Calculated properties

Within DFT-HSE06, the vacancy–vacancy complex (v_C–v_Si) in 4H-SiC (4H polytype, charge -3, spin 1/2, on the hexagonal site of C and the quasi-cubic site of Si, about Cs symmetry, nucleus: C with 4 Si at 1.88 to 1.90 Å, 1.9 Å from the atom with the most spin, mean of 2 alike) is found to have an isotropic ¹³C hyperfine coupling a of 14.3 MHz, an axial ¹³C hyperfine coupling b (A∥ = a + 2b) of 3.27 MHz, a net spin on the atom (in its Voronoi cell) of 0.036 electrons, a net s spin on the atom (in its PAW sphere) of 0.002 electrons and a net p spin on the atom (in its PAW sphere) of 0.013 electrons.